## ZrAs2O5 [C2/c]
r2SCAN+rVV10 results
theoretical density: 4.68 g cm⁻³
decomposition energy (negative if stable): 44 meV atom⁻¹
cohesive energy per atom: 5.49 eV per atom